CH2C* → CHC* + H* on the Mo/Si-terminated (110) surface of tetragonal MoSi2 was studied in harmonic transition-state theory on optB88-vdW//rev-vdW-DF2 (remark: the same calculation in rev-vdW-DF2 missed its lab check on barriers; a much lower path may exist), where its 200 °C forward rate constant, log10(k/s⁻¹) equals -3.3, its 300 °C forward rate constant, log10(k/s⁻¹) equals -0.4, its 400 °C forward rate constant, log10(k/s⁻¹) equals 1.6 and its log10 of the reverse rate constant in s⁻¹ at 300 °C, per site at unit coverages equals 6.3.
MoO2Cl2* dissociation to MoO2Cl* + Cl* on CO/Mo(321) with 7.2 CO species/nm² (in-plane cell area 1.11 nm²) was studied in harmonic transition-state theory on rev-vdW-DF2 (remark: this method missed its lab check on clean surfaces' barriers; the layer rearranges into a higher form than its reference, and a lower one may exist; it may split as it lands; the barrier may be too high, as the path starts above the reactants' lowest state; the surface itself rearranges; may be too fast, as any rise to the separated fragments isn't counted), where its 200 °C forward rate constant, log10(k/s⁻¹) equals 6.7, its 300 °C forward rate constant, log10(k/s⁻¹) equals 7.8 and its 400 °C forward rate constant, log10(k/s⁻¹) equals 8.6.
the reaction Ru(cymene)(chd)* → Ru(cyclo[CH2CHCHCHCHCH])(cymene)* + H* on Ru(10-15) precovered with 5.9 O per nm² (1.69 nm² cell, chd: 1,3-cyclohexadiene, cymene: p-cymene) was studied in harmonic transition-state theory on RPBE//rev-vdW-DF2 (remark: the layer rearranges into a higher form than its reference, and a lower one may exist; an adsorbate's ring lies on the surface, and has nearly left its metal; an adsorbed state may be short-lived; it may split as it lands; the barrier may be far too high, as the path may not begin at the reactant's lowest pose; the search may have missed a lower arrangement of the layer; may be too fast, as any rise to the separated fragments isn't counted; the reactant is unbound in this method, so this means little), where its 200 °C forward rate constant, log10(k/s⁻¹) equals 9.5, its 300 °C forward rate constant, log10(k/s⁻¹) equals 10.3 and its 400 °C forward rate constant, log10(k/s⁻¹) equals 10.8.
Within harmonic transition-state theory on RPBE//rev-vdW-DF2, the Langmuir–Hinshelwood step Rh(CH2CHCH2)(CO)2* + H* → Rh(CO)2* + CH3CHCH2* on the (211) surface of Rh precovered with 11.2 H per nm² (in-plane cell area 1.07 nm²) (remark: the layer rearranges into a higher form than its reference, and a lower one may exist; the barrier may be too low, as DFT didn't follow the whole path; DFT didn't follow the whole path; may be too fast, as any rise to the separated fragments isn't counted) is found to have a log10 of the forward rate constant in site⁻¹ s⁻¹ at 200 °C and unit coverages of 5.1, a log10 of the forward rate constant in site⁻¹ s⁻¹ at 300 °C and unit coverages of 6.6 and a log10 of the forward rate constant in site⁻¹ s⁻¹ at 400 °C and unit coverages of 7.7.
the reaction Ni(CH2CHCH)(Cp)* → Ni(Cp)* + CH2CHCH* on Al-terminated NiAl(100) was studied in harmonic transition-state theory on r2SCAN+rVV10//rev-vdW-DF2 (remark: the same calculation in rev-vdW-DF2 missed its lab check on barriers; an earlier saddle may be higher), where its 200 °C forward rate constant, log10(k/s⁻¹) equals 11.4, its 300 °C forward rate constant, log10(k/s⁻¹) equals 11.8, its 400 °C forward rate constant, log10(k/s⁻¹) equals 12.1 and its log10 of the reverse rate constant in s⁻¹ at 300 °C, per site at unit coverages equals 3.5.
the splitting of surface-bound SiH3Cl into surface-bound SiH3 and one chlorine adatom on the Si termination of C54-TiSi2(111) precovered with CH3CH(CH3)O at an areal density of 4.4 nm⁻² (in-plane cell area 1.36 nm²) was studied in harmonic transition-state theory on RPBE//rev-vdW-DF2 (remark: the surface itself rearranges; the layer rearranges into a lower form than its reference; an adsorbed state may be short-lived; the layer has a lower arrangement that the search missed; the saddle has no imaginary mode on a rigid slab; counts from the reactant's rearranged layer; the top may be too high, as its layer is in a higher form than the reactant's; the search may have missed a lower arrangement of the layer; further bonds break past the saddle), where its 200 °C forward rate constant, log10(k/s⁻¹) equals -6.4, its 300 °C forward rate constant, log10(k/s⁻¹) equals -3.6 and its 400 °C forward rate constant, log10(k/s⁻¹) equals -1.6.
Within harmonic transition-state theory on r2SCAN+rVV10//rev-vdW-DF2, the reaction Ir(cod)(Cp)* → Ir(Cp)* + cod* on Ir(211) precovered with 7.7 CO per nm² (1.82 nm² cell, cod: 1,5-cyclooctadiene) (remark: the same calculation in rev-vdW-DF2 missed its lab check on clean surfaces' barriers; the barrier may be too high, as the path starts above the reactants' lowest state; no saddle was found on the path; may be too fast, as any rise to the separated fragments isn't counted) is found to have a 200 °C forward rate constant, log10(k/s⁻¹) of -50.1, a 300 °C forward rate constant, log10(k/s⁻¹) of -38.8, a 400 °C forward rate constant, log10(k/s⁻¹) of -31.0 and a decadic logarithm of the reactive sticking coefficient at 300 °C in the absence of blocking by the layer of -39.5.
the reaction Ru(dmbd)(CO)3* → Ru(CH3C(CH2)C(CH2)CH2)(CO)3* + H* on Al-terminated RuAl(100) precovered with 14.9 Al per nm² (1.61 nm² cell, dmbd: 2,3-dimethylbutadiene) was studied in harmonic transition-state theory on rev-vdW-DF2 (remark: this method missed its lab check on clean surfaces' barriers; the surface itself rearranges; an adsorbed state may be short-lived; the barrier may be far too high, as the path may not begin at the reactant's lowest pose; the layer is metastable; DFT didn't follow the whole path; may be too fast, as any rise to the separated fragments isn't counted), where its 200 °C forward rate constant, log10(k/s⁻¹) equals -1.3, its 300 °C forward rate constant, log10(k/s⁻¹) equals 1.1 and its 400 °C forward rate constant, log10(k/s⁻¹) equals 2.8.
scission of Zr(C2H5)I3* into ZrI3* and C2H5* on Al-terminated ZrAl3 (110) in the D0₂₃ (ZrAl3-type) structure was studied in harmonic transition-state theory on r2SCAN+rVV10//rev-vdW-DF2 (remark: the same calculation in rev-vdW-DF2 missed its lab check on barriers), where its 200 °C forward rate constant, log10(k/s⁻¹) equals 5.6, its 300 °C forward rate constant, log10(k/s⁻¹) equals 6.9, its 400 °C forward rate constant, log10(k/s⁻¹) equals 7.9 and its log10 of the reverse rate constant in s⁻¹ at 300 °C, per site at unit coverages equals 8.3.
Within harmonic transition-state theory on optB88-vdW//rev-vdW-DF2, the dissociative step HfCl → Hf + Cl with all species adsorbed on Hf/N-terminated HfN(100) (remark: the same calculation in rev-vdW-DF2 missed its lab check on barriers) is found to have a 200 °C forward rate constant, log10(k/s⁻¹) of 4.8, a 300 °C forward rate constant, log10(k/s⁻¹) of 6.2, a 400 °C forward rate constant, log10(k/s⁻¹) of 7.1 and a log10 of the reverse rate constant in s⁻¹ at 300 °C, per site at unit coverages of 10.3.
Within harmonic transition-state theory on rev-vdW-DF2, the reaction HCl* → Cl* + H* on Ru/Si-terminated CsCl-type RuSi(110) precovered with 8.2 Cl per nm² (in-plane cell area 0.97 nm²) (remark: this method missed its lab check on clean surfaces' barriers; the surface itself rearranges; the layer has a lower arrangement that the search missed; the layer rearranges into a higher form than its reference, and a lower one may exist; the search may have missed a lower arrangement of the layer) is found to have a 200 °C forward rate constant, log10(k/s⁻¹) of 6.0, a 300 °C forward rate constant, log10(k/s⁻¹) of 6.9 and a 400 °C forward rate constant, log10(k/s⁻¹) of 7.6.
the reaction Al(CH3)2(Cp)* → Al(CH3)(Cp)* + CH3* on Al-terminated Ni2Al3(10-11) was studied in harmonic transition-state theory on rev-vdW-DF2 (remark: this method missed its lab check on barriers; an adsorbate's ring lies on the surface, and has nearly left its metal), where its 200 °C forward rate constant, log10(k/s⁻¹) equals 8.4, its 300 °C forward rate constant, log10(k/s⁻¹) equals 9.5 and its 400 °C forward rate constant, log10(k/s⁻¹) equals 10.4.
Within harmonic transition-state theory on r2SCAN+rVV10//rev-vdW-DF2, the reaction Ni(EtCp)2* → Ni(EtCp)* + (EtCp)* on Ni/Si-terminated NiSi(111) precovered with 2.6 N(CH3)2 per nm² (in-plane cell area 1.54 nm²) (remark: the same calculation in rev-vdW-DF2 missed its lab check on clean surfaces' barriers; a lower path may have been missed; only an estimate, as no saddle converged; may be too fast, as any rise to the separated fragments isn't counted) is found to have a 200 °C forward rate constant, log10(k/s⁻¹) of 0.1, a 300 °C forward rate constant, log10(k/s⁻¹) of 2.3 and a 400 °C forward rate constant, log10(k/s⁻¹) of 3.9.